According to hybrid DFT (HSE06), rhombohedral SrCa(CO3)2 in #148 has a theoretical Eg (direct) of 7.04 eV, a ρ_calc of 3.07 g cm⁻³ and a formation energy ΔEcp relative to the most competing phases of 12 meV per atom.